Computed values

| formula | symmetry | case | method | surface energy [J m⁻²] |
|---|---|---|---|---|
| Co₂VSn | Fm3̄m | (1 1 1)-oriented surface, outermost layer half a plane of V, subsurface Co | DFT (r2SCAN) | 2.3 |
| LaFe2P2 | I4/mmm | (001) surface, ending in half a plane of La over P | DFT (r2SCAN) | 1.1 |